Crystal  Space group  System  Method  Result
Sr3MoO6  R-3  -  r2SCAN+rVV10, without spin-orbit coupling, averaged at 300 K, over all directions  average hole effective mass 5.72 m_e
Lu7Pd2Te2 (lutetium palladium telluride)  Imm2, No. 44  -  r2SCAN  mass density 10.05 g/cm³; E_compound − E_competing phases -12 meV/atom; E_coh 4.79 eV per atom; total density of states (TDOS) at EF 0.77 per eV per atom
Ca2ZnP2 (calcium zinc phosphide)  Cmc2_1, No. 36  elements: metals  r2SCAN  lowest formation energy of an AB + BA antisite defect pair 2.48 eV
FeSn2C6N6  P-3, No. 147  -  r2SCAN+rVV10, without spin-orbit coupling, averaged at 300 K, over all directions  average hole effective mass 2.80 m_e
intermetallic Nb7Re  I4/mmm, No. 139  -  r2SCAN  bulk modulus B0 195 GPa
Ti8Sb (titanium antimonide)  I4/mmm, No. 139  -  r2SCAN  theoretical band gap 0.00 eV
Ga2CdSe2S2 (10-1) surface  C2, No. 5  -  r2SCAN+rVV10  surface energy per unit area 0.68 J m-2
HgCu2SiSeS3  Cm, No. 8  -  r2SCAN  G-modulus 29 GPa; Young's modulus (Y) 77 GPa